First-principles data

1. hydroxylated monoclinic HfO2(001), with 7.6 bridging OH per nm², intact adsorbed H2S, coverage 0.95 per nm²: r²SCAN on r²SCAN+rVV10 geometries vacuum level with the adsorbate relative to that of the adsorbate-free surface -0.19 eV